Calculated properties

r²SCAN+rVV10//rev-vdW-DF2 run on step in which adsorbed RuO(CH3)F3 and adsorbed H react to give adsorbed RuOF3 and adsorbed CH4 on Ru(0001) (remark: the same calculation in rev-vdW-DF2 missed its lab check; a much lower path may exist; the saddle is mainly another motion than the bond's breaking) finished: ΔE‡ from the separately adsorbed reactants = 1.30 eV
rev-vdW-DF2 run on cyclo[C(CH2CH3)CH2CH2CH2CHCH] adsorbed on Mo(321) finished: shortest C-Mo distance (adsorbate C, surface Mo) = 2.19 Å, shortest H-Mo distance (adsorbate H, surface Mo) = 2.04 Å, longest C–C bond in the adsorbed species = 1.53 Å, C–H bond distance in the adsorbate = 1.16 Å
PBE0-D3(BJ)/SMD//B3LYP-D4 run on H2SO4-mediated Al–O bond scission in the Al2O3 model cluster Al(OH)2(H2O)-OAl(OH)2(H2O) in water, 3 further explicit waters, etchant at 1 mol/L, its parts already together, a path on which the metal first binds the new group (remark: this method missed its lab check; the change with temperature is unreliable; the metal has fewer neighbors than in many solids, so may react far more easily than its film; the metal may hold too few waters; ωB97M-V's barriers on metals are below measured ones; forms with a further bridge, which can be much lower, were left out) finished: common logarithm of the transition-state theory (TST) rate per bond per second with 1 molar pre-associated etchant at 80 °C = 3.5, common logarithm of the transition-state theory (TST) rate per bond per second with 1 molar pre-associated etchant at 160 °C = 4.9
HSE06 run on beta-Si3N4, substitutional As impurity at the N site (As_N), charge +1, spin 1/2, on the N site with 3 Si at a mean 1.73 Å, about C3h symmetry, nucleus: Si with 4 N at 1.72 to 1.74 Å, 4.39 Å from the atom with the most spin, mean of 6 alike (remark: this charge is never the stable one) finished: net spin within the atom's Voronoi cell = 0.001 electrons
B2GP-PLYP-D3(BJ)//ωB97X-D3(BJ) run on ion-pair dissociation of gaseous OsI into Os⁺ and I⁻ by electron impact (remark: not checked against measurements; includes a large, rough spin-orbit shift) finished: minimum energy thermochemically required for the reaction at 0 K = 7.90 eV
HSE06 ΔSCF on r²SCAN+rVV10 geometries run on p(2×2) asymmetric-dimer reconstruction of clean Si(100), N atom (bonded to 2 H and N) of intact adsorbed N2H4, coverage 0.85 per nm² (remark: not checked against measurements; at best metastable, as a reacted form is lower; less sure, as electrons probably drifted into a level that the hole pulls down) finished: N 1s binding energy shift relative to N bonded to 2 H and N in gas-phase N2H4 = -0.50 eV
r²SCAN+rVV10 run on bare TiC(100), full inhibitor layer of butanethiol (bound by BuSH → C4H9S* + H*), 1.21 nm² cell, 2.5 molecules per nm² finished: work function (WF) = 2.66 eV
r²SCAN+rVV10 run on substrate-free HfO2 film 8 cation layers thick, cut parallel to the (110) plane of the monoclinic P21/c crystal, with 2 H2O taken up on each face per 38 Å² cell (remark: this method missed its lab check) finished: surface energy γ (mean of both faces, relative to the crystal and free H2O at 0 K) = 0.31 J m-2, mean H2O uptake energy per molecule, relative to the adsorbate-free film (negative if downhill) = -1.880 eV
transition-state theory on r²SCAN+rVV10 run on clean tungsten (110) surface, dicarbonyl(methylcyclopentadienyl)(nitrosyl)molybdenum adsorbed on a full inhibitor layer of acetic acid (bound by AcOH → C2H3O2* + ½ H2; 7.4 per nm²), 1.48 nm² cell (remark: not checked against measurements; with estimated vibrations) finished: log10 of the rate constant for non-dissociative desorption in s⁻¹ at 150 °C = 12.9
PBEsol (partly with r²SCAN force constants) + T-matrix run on 3C-SiC, substitutional K impurity at the Si site (K_Si), charge +1, 2 unpaired electrons (remark: not checked against measurements; the defect's scattering is probably a little low; a weak resonance can come from the cell's size; leaves out scattering by the defect's spin or reorientation) finished: ν_res for phonon scattering = 3.1 THz
PBEsol on rescaled r²SCAN geometries run on Ta (space group Im-3m), free-standing 0.63 nm diameter [110] nanowire, 8 atoms per repeat, 300 K, current along the wire (remark: not checked against measurements; functionals differ widely on its moments; its moments gain little, and may vanish with more k-points) finished: Sharvin conductance = 4.48 G₀, specific ballistic conductance Gb/A = 1.14 ×10¹⁵ S/m², bulk-normalized ballistic conductance per area = 0.635, electrical conductivity normalized to the bulk value for the same constant relaxation time = 0.445
r²SCAN+rVV10 run on wurtzite ZnS alloyed with Cd at 25% of the cation sites, stress-free, one quasi-random Zn36Cd12S48 cell finished: mean Born effective charge of Zn, ⊥ c = 1.96 e, mean Z*∥(Zn), parallel to c = 2.05 e, mean Born effective charge of Cd, ⊥ c = 2.06 e, mean Z*∥(Cd), parallel to c = 2.16 e, mean Born effective charge of S, ⊥ c = -1.98 e, mean Z*∥(S), parallel to c = -2.08 e
a collision-limit estimate on PBE0-D3(BJ) run on gas-phase reaction Ti(SiH3)Cl3 → TiCl3 + SiH3 (remark: not checked against measurements) finished: maximum possible log10 k∞ at 200 °C, k∞ in s⁻¹ = 0.7, maximum possible log10 k∞ at 300 °C, k∞ in s⁻¹ = 3.7, maximum possible log10 k∞ at 400 °C, k∞ in s⁻¹ = 5.8
optB88-vdW//r²SCAN+rVV10 run on clean copper (111) surface, reaction SiPh(OMe)3 → SiPh(OMe)2* + OMe* (SiPh(OMe)3 = trimethoxy(phenyl)silane), 1.48 nm² cell (remark: not checked against measurements) finished: energy of the adsorbed products relative to the separated reactants = -0.19 eV
ωB97M-V//r²SCAN+rVV10 with a CCSD(T) cluster correction run on alpha-cristobalite SiO2 (101) surface, single silanol coverage 4.9 /nm², reaction O-SiMe3* + NH3 → O-H* + SiMe3(NH2) (inhibitor's displacement; following O-H* + SiMe3(NMe2) → O-SiMe3* + HNMe2; the grafted Si is bonded to one O of the surface), 1.63 nm² cell (remark: not checked against measurements) finished: adsorption energy before reaction, E(adsorbed) − E(separated) = -0.65 eV, energy change on going from the separated reactants to the separated products = 1.10 eV, reaction energy from separated reactants to adsorbed products, before desorption = 0.29 eV, desorption energy E_des (gaseous product) = 0.81 eV
r²SCAN + transition-state theory run on missing oxygen atom in amorphous In-Ga oxide with an In-to-Ga atomic ratio of 1:5, mean over samples (remark: a learned potential made the glass; not checked against measurements) finished: log10 D (cm²/s) at 100 °C, q = +2 = -22.0, log10 D (cm²/s) at 200 °C, q = +2 = -17.7, log10 D (cm²/s) at 300 °C, q = +2 = -14.9, log10 D (cm²/s) at 400 °C, q = +2 = -13.0
r2SCAN run on wurtzite AlN alloyed with B at 4.17% of the cation sites, (0001) film at 0% biaxial strain, one quasi-random Al46B2N48 cell (remark: the same calculation in r2SCAN+rVV10 missed its lab check) finished: ε∞,⊥ = 4.22, out-of-plane optical dielectric constant (parallel to c) = 4.40
rev-vdW-DF2 run on reaction Ni(CH3CH(CH3)NCHCHNC(CH3)CH3)(iPr-dad)* → Ni(iPr-dad)* + CH3CH(CH3)NCHCHNC(CH3)CH3* on Al/Ni-terminated NiAl(110), iPr-dad: 1,4-diisopropyl-1,4-diazabutadiene (remark: this method puts whole depositions too far uphill) finished: reaction energy with each species adsorbed separately = -0.37 eV
HISS run on SiO2/Si(110) interface, Si dangling bond (backed by three Si, a centre of the Pb family) near the interface, 0.8 Å into the Si from interface 2 (remark: one site in one model; the same calculation in HSE06 failed its lab check) finished: U_eff (q = 0) = 1.23 eV
RPBE//rev-vdW-DF2 run on the reaction HCHO* → HCO* + H* on Si-terminated PtSi(011) (axes b < a < c) (remark: not checked against measurements) finished: reaction energy with each species adsorbed separately = 0.58 eV
r²SCAN+rVV10 run on MFM capacitor at 0 V (ferroelectric: tetragonal P4mm PbTiO3 (001), both electrodes: Pt (001)), 16 cation planes thick, ending in TiO2 below and PbO above, fcc Pt strained to fit the film, abrupt single-domain model, polarized away from the top interface, planes counted from the interface that the polarization points away from (remark: not checked against measurements) finished: PDOS of cation plane 7 at the Fermi level = 2.2e-05 per eV per cation, PDOS of cation plane 8 at the Fermi level = 5.5e-06 per eV per cation, PDOS of cation plane 9 at the Fermi level = 2.5e-06 per eV per cation, PDOS of cation plane 10 at the Fermi level = 2.5e-05 per eV per cation, PDOS of cation plane 11 at the Fermi level = 1.1e-05 per eV per cation, PDOS of cation plane 12 at the Fermi level = 0.00050 per eV per cation
r²SCAN + T-matrix and Boltzmann transport run on c-BP, substitutional Sn impurity at the P site (Sn_P), charge -1, no free-carrier scattering, 1e20 defects/cm³ (remark: this method missed its lab check on dopants that give free carriers) finished: decrease in the lattice contribution to the thermal conductivity at 300 K = 69 %, defect-induced thermal resistivity at 300 K = 4.6 m K/kW
r²SCAN+rVV10 run on (001)-oriented polar orthorhombic ZrO2 (space group Pca2_1) between short-circuited zirconium-terminated ZrN(111) electrodes, 8 cation planes thick, rock-salt ZrN strained to fit the film, abrupt single-domain model, polarization counted from cubic fluorite, planes counted from the interface that the polarization points away from (remark: not checked against measurements; the electrode is strained by up to 6.2%) finished: local cation–anion polar displacement normal to the interface at cation plane 2 = 0.25 Å, local cation–anion polar displacement normal to the interface at cation plane 3 = 0.26 Å, local cation–anion polar displacement normal to the interface at cation plane 4 = 0.26 Å, local cation–anion polar displacement normal to the interface at cation plane 5 = 0.26 Å, local cation–anion polar displacement normal to the interface at cation plane 6 = 0.25 Å, local cation–anion polar displacement normal to the interface at cation plane 7 = 0.20 Å
r2SCAN run on amorphous form of InGaZnO4, O atom (bonded to 1 In, 1 Ga and 2 Zn; 3.97 Å from the defect) at an O vacancy holding one H (charge -1; as H on metal; the missing O was bonded to 2 Ga and 1 Zn; nearest metals Zn at 1.6 Å, Ga at 1.8 Å, Ga at 1.9 Å, Zn at 3.2 Å and In at 3.3 Å) (remark: such values missed their lab check; a learned potential made the glass; it may ionize in a larger cell; metals trap two of the electrons, and in HSE06 such forms are almost never as stable as charge +1) finished: C_Q (e²qQ/h) of ¹⁷O = 2.83 MHz, electric field gradient asymmetry parameter = 0.41